DFT results

[r2SCAN+rVV10] clean ruthenium (0001) surface, bis(cyclopentadienyl)cobalt adsorbed on a full inhibitor layer of acetic acid (bound by AcOH → C2H3O2* + ½ H2; 7.6 per nm²), less one molecule per cell,, 1.57 nm² supercell: d_min(H_molecule–H_inhibitor) = 2.08 Å, vertical distance of the precursor's Co above the undisturbed layer's highest heavy atom = 2.9 Å, adsorbate net charge from Bader analysis = 0.09 e